(100) ordered Ta0.5Nb0.5N surface [Imm2], t_film = 7.2 Å | HSE06 | WF 4.83 eV
AgAu [P4/mmm] | PBE | bulk modulus 110 GPa
NbAsP [C2/m], (100) surface, 8.0 Å film | PBEsol (remark: doubtful: it includes the strain energy of another functional's geometry) | γ_surf 1.64 J m-2
trilithium hexafluoroferrate (Li3FeF6) [P-31m], O atom occupying a F lattice site (O_F), x_O = 16.7% | LDA | net spin magnetic moment per cell 4 Bohr magnetons | largest local magnetic moment (spin contribution) 3.000 Bohr magnetons
VNbSe4 [P21/c] | PBEsol | electronic density of states near the Fermi level (within about 0.4 eV) 0.616 states/eV per atom | near-EF spin polarization 23.80 % | largest local magnetic moment (spin contribution) 1.208 Bohr magnetons
(10-10) MgCd2O3 surface [P-3m1], t_film = 8.4 Å | PBE | WF 5.11 eV
ordered HfNi4As1.5P0.5 [Amm2] | r2SCAN | D_calc 10.08 g/cm^3 | mean nearest-neighbour (NN) spacing 2.341 Å | a-axis lattice constant 3.664 Å | b-axis lattice constant 9.874 Å | unit-cell edge length c 9.860 Å | average nearest-neighbor distance around As (CN = 6) 2.330 Å
SnPtTe4 [P2/m], In atom occupying a Sn lattice site (In_Sn), substitution level 1/4 | LDA | electronic density of states near the Fermi level (within about 0.4 eV) 0.383 states/eV per atom
ordered Ge0.5Si2.5N4 [Pm], neutral N vacancy (V_N) (site 1 of 8), 28 atoms/cell | PBE+D3(BJ) | net spin magnetic moment per cell 1 Bohr magnetons | largest local magnetic moment (spin contribution) 0.381 Bohr magnetons
ordered Ge0.875Si0.125 [R3] | PBEsol | a-axis lattice constant 9.744 Å | unit-cell edge length c 6.000 Å
ZnSnO3 [C2/m], (001) surface, 11.6 Å film | LDA | ionization potential 8.06 eV
ordered Ge0.5Si0.5C [R3m], neutral Ge antisite on the C site (Ge_C) (next to 1 Ge and 3 Si), 28 atoms/cell | PBE | average nearest-neighbor outward relaxation at the defect site 0.275 Å | largest atomic shift in the host crystal 0.278 Å